Computed values

Ta(NMe2)5 adsorbed on Si(111), with one Cl on each top Si atom, coverage 0.87 per nm², intact / rev-vdW-DF2//r²SCAN+rVV10 (remark: not checked against measurements; the gap nearly closes, so it's sensitive to the cell and method) / energy of adsorption, negative when adsorption is favorable: -0.58 eV